Calculated properties

At the DFT (LDA) level, ordered Ta<sub>0.25</sub>Nb<sub>0.75</sub>Se<sub>2</sub> (No. 10) (uniaxial strain ε = -0.75% along [100]) shows a density of states within about 0.4 eV of the Fermi energy of 0.638 states/eV per atom.
At the DFT (LDA) level, C<sub>6</sub>Si<sub>5</sub>Ta (No. 156) ((11-20) in-plane biaxial strain of -1.6%) shows a density of states within about 0.4 eV of the Fermi energy of 0.183 states/eV per atom.
At the DFT-PBE level, CoIn<sub>9</sub>KNi (No. 187) ((10-10) in-plane biaxial strain of +2.4%) (remark: doubtful: the k-mesh, or the interpolation on it, may be too coarse) shows a density of states within about 0.4 eV of the Fermi energy of 0.349 states/eV per atom.
At the DFT-PBE level, ordered Hf<sub>0.6</sub>Ti<sub>0.4</sub>Te<sub>2</sub> (No. 164) shows a density of states within about 0.4 eV of the Fermi energy of 0.356 states/eV per atom.
At the DFT-PBEsol level, AlN<sub>3</sub>Nb<sub>2</sub> (No. 12) (fixed Nb<sub>2</sub>VN<sub>3</sub> cell) shows a density of states within about 0.4 eV of the Fermi energy of 0.321 states/eV per atom.
According to DFT (LDA), Ag9InSnBi (P3m1) (+2% biaxial strain in the (0001) plane) has a density of states within about 0.4 eV of the Fermi energy of 0.343 states/eV per atom.
Experiment gives Fe (fcc, Fm-3m) an ordered moment of 0.7 μB (for Fe, metastable fcc phase). At the SCAN level, Fe (No. 139) shows a density of states within about 0.4 eV of the Fermi energy of 1.061 states/eV per atom and a largest atomic spin magnetic moment of 2.180 μ_B.
According to DFT-r2SCAN, Ta4AlC3 (P63/mmc) (-1.2% biaxial strain in the (0001) plane) has a density of states within about 0.4 eV of the Fermi energy of 0.296 states/eV per atom, an E<sub>strained</sub> − E<sub>unstrained</sub> of 6.128 meV atom⁻¹ and a half-trace of the in-plane stress tensor (compression negative) of -6.335 GPa.
According to DFT-r2SCAN, CoNi<sub>3</sub>Si<sub>8</sub> (No. 65) ([100]–[001] shear strain: +6.75%) has a density of states within about 0.4 eV of the Fermi energy of 0.168 states/eV per atom, an E<sub>strained</sub> − E<sub>unstrained</sub> of 10.62 meV atom⁻¹ and a τ<sub>shear</sub> of 3.708 GPa.
According to PW91, B3Al3PSb5 (P3m1) has a density of states within about 0.4 eV of the Fermi energy of 0.101 states/eV per atom.
At the DFT-PBE level, Ti3Ta2Al11 (P4mm) (+1.2% uniaxial strain along [100]) shows a density of states within about 0.4 eV of the Fermi energy of 0.408 states/eV per atom.
At the DFT-PBEsol level, ordered W<sub>0.75</sub>Mo<sub>0.25</sub>Si<sub>2</sub> (No. 10) ((010) in-plane biaxial strain of -3.6%) shows a density of states within about 0.4 eV of the Fermi energy of 0.096 states/eV per atom, an E<sub>strained</sub> − E<sub>unstrained</sub> of 71.77 meV atom⁻¹ and a half-trace of the in-plane stress tensor (compression negative) of -26.10 GPa.
According to optB88-vdW, ordered TiTa<sub>0.5</sub>Nb<sub>0.5</sub>Si<sub>4</sub> (No. 8) has a density of states within about 0.4 eV of the Fermi energy of 0.394 states/eV per atom.
According to DFT-PBE, BaPbNb2O6 (P4/mmm) (P4/mmm order with 33% unlike pairs) has a density of states within about 0.4 eV of the Fermi energy of 0.295 states/eV per atom.
At the DFT (LDA) level, Cs2HgGeBr6 (P4/mmm) shows a density of states within about 0.4 eV of the Fermi energy of 0.072 states/eV per atom.
At the DFT (LDA) level, Zr4Cr3N7 (C2/m) (-1% uniaxial strain along [100]) shows a density of states within about 0.4 eV of the Fermi energy of 0.341 states/eV per atom, a degree of spin polarisation around E<sub>F</sub> of 4.89 % and a largest atomic spin magnetic moment of 2.798 μ_B.
At the rev-vdW-DF2 level, Mo2TeSe (P3m1) shows a density of states within about 0.4 eV of the Fermi energy of 0.690 states/eV per atom.
At the DFT-PBE level, CN<sub>3</sub>Ti<sub>8</sub> (No. 21) ((001) in-plane biaxial strain of +3.6%) shows a density of states within about 0.4 eV of the Fermi energy of 0.547 states/eV per atom.
According to DFT-PBEsol, ordered Ta<sub>5</sub>Ge<sub>2.5</sub>Si<sub>0.5</sub> (No. 42) ((001) in-plane biaxial strain of +2.4%) has a density of states within about 0.4 eV of the Fermi energy of 0.390 states/eV per atom, an E<sub>strained</sub> − E<sub>unstrained</sub> of 21.28 meV atom⁻¹ and a half-trace of the in-plane stress tensor (compression negative) of 8.542 GPa.
According to DFT (LDA), Mo<sub>3</sub>NbSe<sub>8</sub> (No. 187) has a density of states within about 0.4 eV of the Fermi energy of 0.220 states/eV per atom.
At the DFT-PBE level, FeNiPt<sub>2</sub> (No. 65) ((001) in-plane biaxial strain of -1%) shows a density of states within about 0.4 eV of the Fermi energy of 1.122 states/eV per atom and a largest atomic spin magnetic moment of 3.054 μ_B.
At the SCAN level, Bi (No. 69) shows a density of states within about 0.4 eV of the Fermi energy of 0.556 states/eV per atom.
At the GFN1-xTB (tight binding) level, NbSi5C6 (P3m1) shows a density of states within about 0.4 eV of the Fermi energy of 0.296 states/eV per atom.
According to WC, spinel Ni<sub>2</sub>O<sub>4</sub>Zn has a density of states within about 0.4 eV of the Fermi energy of 0.527 states/eV per atom, a degree of spin polarisation around E<sub>F</sub> of 86.29 % and a largest atomic spin magnetic moment of 0.793 μ_B.
According to AM05, CN<sub>5</sub>V<sub>5</sub>Zr (No. 156) ((0001) in-plane biaxial strain of +1%) has a density of states within about 0.4 eV of the Fermi energy of 0.482 states/eV per atom.
According to DFT-r2SCAN, spinel CuRh<sub>2</sub>Se<sub>4</sub> (ε<sub>biax</sub> = +1.6% in the (001) plane, all other strains zero) has a density of states within about 0.4 eV of the Fermi energy of 0.468 states/eV per atom, an E<sub>strained</sub> − E<sub>unstrained</sub> of 6.506 meV atom⁻¹ and a half-trace of the in-plane stress tensor (compression negative) of 3.282 GPa.
At the DFT-PBE level, C<sub>3</sub>HfTaV (No. 164) shows a density of states within about 0.4 eV of the Fermi energy of 0.344 states/eV per atom.
According to rev-vdW-DF2, C<sub>4</sub>Ge<sub>4</sub>Si<sub>7</sub>Zr (No. 156) has a density of states within about 0.4 eV of the Fermi energy of 0.304 states/eV per atom.
At the MS2 level, C<sub>2</sub>NbTi (No. 166) shows a density of states within about 0.4 eV of the Fermi energy of 0.309 states/eV per atom.
According to DFT-PBEsol, Ba<sub>2</sub>Nb<sub>3</sub>O<sub>9</sub>Pb (No. 123) has a density of states within about 0.4 eV of the Fermi energy of 0.272 states/eV per atom.
According to DFT-r2SCAN, delta3-MoN (remark: doubtful: the average over energy may be far from the value at the Fermi level itself, and can even change the other way) has a density of states within about 0.4 eV of the Fermi energy of 0.363 states/eV per atom.
At the DFT-r2SCAN level, α-Ge<sub>2</sub>Mo shows a density of states within about 0.4 eV of the Fermi energy of 0.123 states/eV per atom.